Computed values

When H substituting for O (site 2 of 3) in MoO3-II (space group P21/m) (1 in 24) is calculated with r2SCAN+rVV10 (remark: doubtful: the moment doesn't fit the electron count, so bands are partly filled on this k-mesh), the theoretical widest gap near the Fermi level is 0.553 eV and the theoretical gap between filled and empty levels is 0.000 eV. In experiments on undoped MoO3 (α), the band gap is 3.0 eV (approximate, reported values vary from 2.7 to 3.2 eV). We ran DFT-PBEsol on ordered Ga₀.₅In₁.₅O₃ (space group R3, no. 146) and found that its theoretical widest gap near the Fermi level is 1.316 eV and its theoretical gap between filled and empty levels is 1.316 eV. We ran PBE+D3 on GaInO₃ (space group R32, no. 155) and found that its theoretical widest gap near the Fermi level is 1.335 eV and its theoretical gap between filled and empty levels is 1.335 eV. Experiment gives GaInO3 (β-Ga2O3 type, C2/m) a band gap of 3.3 eV (approximate). We ran PBE+D3(BJ) on a Cl dopant on a Se site (Cl_Se) (site 2 of 3) in ordered WS₀.₅Se₁.₅ (space group C2/m, no. 12) (8.33% Cl) and found that its theoretical widest gap near the Fermi level is 0.697 eV and its theoretical gap between filled and empty levels is 0.000 eV. We ran vdW-DF on a neutral Sb-site vacancy (V_Sb) in cubic aluminium antimonide (32-atom cell) and found that its theoretical widest gap near the Fermi level is 0.596 eV and its theoretical gap between filled and empty levels is 0.000 eV. As measured, undoped AlSb (F-43m) has a band gap of 1.63 eV (300 K, bulk). We ran DFT-PBE on a Lu dopant on a Sr site (Lu_Sr) in cubic perovskite strontium titanium oxide (12.5% Lu) and found that its theoretical widest gap near the Fermi level is 2.041 eV and its theoretical gap between filled and empty levels is 0.000 eV. Experiment gives undoped SrTiO3 (Pm-3m) a band gap of 3.2 eV (bulk). We ran PBE+U on a N dopant on an O site (N_O) in rhombohedral barium titanium oxide (8.33% N) and found that its theoretical widest gap near the Fermi level is 1.621 eV and its theoretical gap between filled and empty levels is 0.000 eV. Experimentally, undoped BaTiO3 (perovskite) has a band gap of 3.4 eV (thermal gap (electron-hole ionisation enthalpy), extrapolated to 0 K). When ordered GaSe₀.₇₅S₀.₂₅ (space group P3m1, no. 156) (under +2% of biaxial strain in the (0001) plane) is calculated with HSE06+D3(BJ), the theoretical widest gap near the Fermi level is 1.310 eV and the theoretical gap between filled and empty levels is 1.310 eV.